Task: estimate the HSE06 result for YAlCO (11-20) [R-3m] (5.2 Å slab).
Answer: mean distance to the nearest neighbour 1.965 Å, distance between the film's outermost nuclei 3.468 Å and shortest distance between two atoms 1.733 Å

Task: estimate the HSE06 result for the (100) face of Y2Sc3GaN6 (yttrium scandium gallium nitride) [C2/m] (13.7 Å slab).
Answer: mean distance to the nearest neighbour 2.172 Å, distance between the film's outermost nuclei 11.42 Å and shortest distance between two atoms 2.056 Å

Task: estimate the PBEsol result for a (010) film of LaRu2B2 (about 9 Å thick, with Y for the outermost La).
Answer: mean distance to the nearest neighbour 2.177 Å, height between the outermost atoms 7.457 Å and distance from a replaced site to the nearest atom of the rest of the film 2.729 Å

Task: estimate the r²SCAN result for Ba2N2F (010) [C2/c] (6.2 Å slab).
Answer: mean distance to the nearest neighbour 2.079 Å, distance between the film's outermost nuclei 4.810 Å and shortest distance between two atoms 1.248 Å

Task: estimate the HSE06 result for MgCdSTe (11-20) [R3m] (10.8 Å slab).
Answer: mean distance to the nearest neighbour 2.539 Å, distance between the film's outermost nuclei 9.655 Å and shortest distance between two atoms 2.359 Å

Task: estimate the HSE06 result for K3OBr (101) [P4/mbm] (10.6 Å slab).
Answer: mean distance to the nearest neighbour 2.644 Å, distance between the film's outermost nuclei 11.69 Å and shortest distance between two atoms 2.283 Å

Task: estimate the r²SCAN result for the (101) surface of Hf3Fe2In [P4/mmm] (11.7 Å film).
Answer: mean distance to the nearest neighbour 2.659 Å, distance between the film's outermost nuclei 10.45 Å and shortest distance between two atoms 2.458 Å

Q: What does PBEsol give for a film, in (001) orientation, of Mg3PtPd intermetallic (thickness ≈ 9 Å, indexed as {110} in the underlying tetragonal cell, Zn substituted for the outermost Mg)?
A: The mean distance to the nearest neighbour is 2.580 Å, the height between the outermost atoms is 6.705 Å and the distance from a replaced site to the nearest atom of the rest of the film is 2.542 Å.

Q: What does r²SCAN give for the (001) face of YNi4As2 (yttrium nickel arsenide) [P42/mnm] (9.3 Å slab)?
A: The mean distance to the nearest neighbour is 2.404 Å, the distance between the film's outermost nuclei is 7.716 Å and the shortest distance between two atoms is 2.270 Å.

Task: estimate the r²SCAN result for the (110) face of La8Ag2Al intermetallic [C2/m] (4.9 Å slab).
Answer: mean distance to the nearest neighbour 3.205 Å, distance between the film's outermost nuclei 3.168 Å and shortest distance between two atoms 3.096 Å

Q: What does PBEsol give for the (100) face of Ti3Sn2N5 (titanium tin nitride) [C2/m] (20.0 Å slab)?
A: The mean distance to the nearest neighbour is 2.003 Å, the distance between the film's outermost nuclei is 22.37 Å and the shortest distance between two atoms is 1.863 Å.

Q: What does r²SCAN give for the (001) face of Pd6Au5Ag intermetallic [P2/m] (6.9 Å slab)?
A: The mean distance to the nearest neighbour is 2.820 Å, the distance between the film's outermost nuclei is 4.697 Å and the shortest distance between two atoms is 2.818 Å.